Calculated properties

We ran WC on cubic PdAsN (P2_13) (remark: doubtful: it includes the strain energy of another functional's geometry) and found that its mixing enthalpy with respect to Pa-3 PdN2 and Pa-3 PdAs2 is 150.8 meV/atom.

We ran HSE06 on Pd2As3N (P21) (remark: doubtful: it includes the strain energy of another functional's geometry) and found that its mixing enthalpy with respect to Pa-3 PdN2 and Pa-3 PdAs2 is 237.6 meV/atom.

We ran PBEsol on rhombohedral Pd4AsN7 (R3) and found that its mixing enthalpy with respect to Pa-3 PdN2 and Pa-3 PdAs2 is 155.0 meV/atom.